Task: estimate the MGGAC result for Ti2Fe3Al in P4/mmm, tetragonal.
Answer: calculated band gap 0.00 eV

Task: estimate the mBEEF result for Al7NSb6 in I-4m2.
Answer: directional harmonic mean hole mass ⟨1/m_h*⟩⁻¹ 0.239 m0

Q: What does mTASK give for antimony oxychloride in P4/nmm, tetragonal?
A: The photon energy at which the absorption coefficient reaches 10 μm⁻¹ is 4.639 eV, the reflectivity at 589 nm is 15.87 %, the index of refraction at 589 nm is 2.325, the extinction coefficient at 589 nm is 0.000, the index of refraction at 193 nm is 2.679 and the extinction coefficient at 193 nm is 1.415.

Q: What does PET-MAD-S 1.6+D3(BJ) (machine-learned potential) give for In4SeS3 in Cm, monoclinic?
A: The ΔE_f is -0.74 eV per atom.

Q: What does vdW-DF3-opt2 give for TiNiAl6 in C2/m, monoclinic (C2/m order with 50% unlike pairs)?
A: The density of electronic states g(E) within roughly 0.4 eV on either side of the Fermi level is 0.437 states/eV per atom.

Q: What does r2SCAN give for CaPdBN in P4/nmm, tetragonal?
A: The ΔE_f is -1.06 eV per atom.

Task: estimate the MS-B86bl result for CoNi2Zn in P4/mmm, tetragonal (remark: doubtful: it relaxed to a cell whose proportions differ from the given one's by over 8%).
Answer: mean atomic volume 11.4 Å^3/atom

Task: estimate the r2SCAN result for La2Ni4GeSb3 in P-4m2, tetragonal.
Answer: mean atomic volume 19.4 Å^3/atom

Task: estimate the MVS result for 1T-niobium disulfide (+2% uniaxial strain along [11-20]).
Answer: density of electronic states g(E) within roughly 0.2 eV on either side of the Fermi level 0.622 states/eV per atom and ⟨v_F⟩ 4.421 10⁵ m/s

Task: estimate the SevenNet-0 (machine-learned potential) result for ZrFe2B4 in Immm (remark: without LO-TO splitting).
Answer: highest-frequency Γ mode without LO–TO splitting 758 1/cm

Task: estimate the revTPSS result for CsMg2Hg2As3 in Pmmm, orthorhombic.
Answer: calculated band gap 0.16 eV

Q: What does MACE-MPA-0 (machine-learned potential) give for YReFe4 in F-43m, cubic?
A: The ΔE_f is 0.14 eV per atom.

Task: estimate the WC result for Ce2Rh3Al in R-3m, rhombohedral.
Answer: mean atomic volume 17.7 Å^3/atom

Task: estimate the PBEsol result for Li7Cu in C2/m, monoclinic.
Answer: B_0 16 GPa

Task: estimate the PBEsol result for Pd6Au5In in P2/m.
Answer: mean distance between the indium site and the 12 closest atoms 2.831 angstrom

Q: What does PET-OMat-S (machine-learned potential) give for Y4GeAsSe2 in P2/m, monoclinic?
A: The ΔE_f is -1.60 eV per atom.

Task: estimate the mBEEF result for indium sulfide in Cc, monoclinic.
Answer: calculated minimum vertical band gap 2.349 eV
Experiment gives In2S3 (β, tetragonal, spinel type, I41/amd) a smallest direct gap of 2.03 eV.

Task: estimate the LDA result for C3H6CrN2O6 in P21/m.
Answer: mean atomic volume 9.3 Å^3/atom

Q: What does PBEsol give for W3ReO12 in I4mm, tetragonal?
A: The mean atomic volume is 13.7 Å^3/atom.

Q: What does PBEsol give for Ba2Y2O5 in P4/mmm?
A: The ΔE_f is -3.15 eV per atom.

Task: estimate the rev-vdW-DF2 result for HfZrVS6 in P3m1, trigonal (+4.5% shear strain between [11-20] and [1-100]) (remark: doubtful: the cells may differ in a second way, such as a distortion that only some of them made, so their differences needn't come from the stated change).
Answer: shortest S nearest-neighbour distance 2.319 angstrom

Q: What does r2SCAN give for RuZn7 in Fm-3m, cubic (+2% uniaxial strain along [001], other dimensions held)?
A: The density of electronic states g(E) within roughly 0.2 eV on either side of the Fermi level is 0.475 states/eV per atom and the axial stress under uniaxial loading (tensile positive) is 3.431 GPa.

Task: estimate the PET-OMAD-S (machine-learned potential) result for HfZr3Sb2P2 in P3m1 (-0.5% biaxial strain in the (10-10) plane).
Answer: mean atomic volume 20.4 Å^3/atom

Task: estimate the r2SCAN result for Gd3Pb7 in Cmmm.
Answer: density of electronic states g(E) within roughly 0.2 eV on either side of the Fermi level 0.437 states/eV per atom, spin polarization ratio near the Fermi energy -3.41 % and maximum local spin moment 7.192 Bohr magnetons